Ga3PAsSb in P3m1 by SevenNet-l3i5 (machine-learned potential) -> G_VRH 28.49 GPa, modulus of elasticity (Hill average) 73.79 GPa, single-crystal elastic constant C11 103.1 GPa, single-crystal elastic constant C12 43.50 GPa, single-crystal elastic constant C13 36.36 GPa, single-crystal elastic constant C33 102.3 GPa